{"compound": "NaCl-type dysprosium antimonide", "system": "121Sb Mössbauer spectrum", "method": "r²SCAN+rVV10", "Sb isomer shift relative to InSb [mm/s]": 1.46, "Sb quadrupole interaction eQV_zz [mm/s]": 0.00}
{"compound": "BaSrAuSb", "space_group": "F-43m", "system": "121Sb Mössbauer spectrum", "method": "r²SCAN+rVV10", "Sb isomer shift relative to InSb [mm/s]": 0.84, "Sb quadrupole interaction eQV_zz [mm/s]": 0.00}
{"compound": "Ag6InSb", "space_group": "P-6m2", "system": "121Sb Mössbauer spectrum", "method": "r2SCAN meta-GGA", "Sb isomer shift relative to InSb [mm/s]": -1.70, "Sb quadrupole interaction eQV_zz [mm/s]": 2.63, "antimony electric field gradient (V_zz) [×10²¹ V/m²]": -6.00, "η_Q(Sb)": 0.00}
{"compound": "RbSbH2Cl8", "space_group": "P-1", "system": "121Sb Mössbauer spectrum", "method": "r²SCAN+rVV10", "Sb isomer shift relative to InSb [mm/s]": 4.75, "Sb quadrupole interaction eQV_zz [mm/s]": -0.98, "antimony electric field gradient (V_zz) [×10²¹ V/m²]": 2.24, "η_Q(Sb)": 0.72}